Q: What does r2SCAN give for PdCaSr2 (space group Cmcm)?
A: The mean Bader charge (Sr) is 1.02 e, the mean Bader charge (Ca) is 0.51 e and the mean Bader charge (Pd) is -2.55 e.

Task: estimate the r2SCAN+rVV10 result for Ga2HgLi2Cl6 (space group P-1).
Answer: mean Bader charge (Li) 0.91 e, mean Bader charge (Hg) -0.01 e, mean Bader charge (Ga) 1.16 e and mean Bader charge (Cl) -0.69 e

Q: What does r2SCAN+U give for Cr2CuAgO4 (space group P-6m2)?
A: The mean Bader charge (Ag) is 0.52 e, the mean Bader charge (Cu) is 0.60 e, the mean Bader charge (Cr) is 1.86 e and the mean Bader charge (O) is -1.21 e.

Q: What does r2SCAN give for wurtzite AlN (space group P63mc)?
A: The mean Bader charge (Al) is 2.49 e and the mean Bader charge (N) is -2.49 e.